First-principles data

Calculations on BN [P63/mmc] with HSE06 hybrid DFT yield a calculated band gap of 4.84 eV. When it is measured, the band gap is 6.1 eV (h-BN).